DFT results

Crystal	Space group	Functional	Superconducting transition temperature from anisotropic Eliashberg theory with the r2SCAN functional [K]	expt.
C16 Zr2Ni	I4/mcm, tetragonal	anisotropic Eliashberg theory in r2SCAN	4.6	superconducting temperature 1.52 K
Ti2N2F	I4/mmm, tetragonal	anisotropic Eliashberg theory in r2SCAN	8.4	-
TiNb2C2	R-3m, rhombohedral	anisotropic Eliashberg theory in r2SCAN	0.0	-
BaNb4O6	P4/mmm, tetragonal	anisotropic Eliashberg theory in r2SCAN	0.0	-